Computed values

rVV10 predicts that a sheet of CaMnCl4 [P2/m, no. 10] (1 monolayer) has an E_form of -1.85 eV per atom.
TM predicts that Cs3H2F [I4/mmm, no. 139] (remark: doubtful: it includes the strain energy of another functional's geometry) has an E_form of -1.05 eV per atom.
BEEF-vdW gives In4AlAs5 [I-4, no. 82] (remark: doubtful: it includes the strain energy of another functional's geometry) an E_form of -0.26 eV per atom.
TM predicts that Ca3LaNi8 [R3m, no. 160] (remark: doubtful: it includes the strain energy of another functional's geometry) has an E_form of -0.13 eV per atom.
MACE-MPA-0 (machine-learned potential) predicts that CrIr4 [I4/m] has an E_form of -0.12 eV per atom.
SevenNet-l3i5 (machine-learned potential) predicts that MgCdZn4S2Se4 [P1, no. 1] has an E_form of -0.81 eV per atom.
PBEsol predicts that GdVO3 [Pnma] (remark: not the ground state) has an E_form of -2.97 eV per atom.
r2SCAN gives SrAl2O4 (strontium aluminate) [Ama2, no. 40] an E_form of -3.31 eV per atom. Experiment gives SrAl2O4 (P21) a formation enthalpy of -2338.9 kJ/mol (298 K).
r2SCAN gives Hf5S5Se3Te2 [Cm, no. 8] (remark: doubtful: it includes the strain energy of another functional's geometry) an E_form of -1.56 eV per atom.
rMS-RPBEl gives Zr3NiSi3 [C2/m, no. 12] (remark: doubtful: it includes the strain energy of another functional's geometry) an E_form of -0.94 eV per atom.
r2SCAN+D4 gives Cd2ZnO3 [Imm2, no. 44] an E_form of -1.34 eV per atom.
LDA gives InAl4As4Sb [R3m] (remark: doubtful: it includes the strain energy of another functional's geometry) an E_form of -0.35 eV per atom.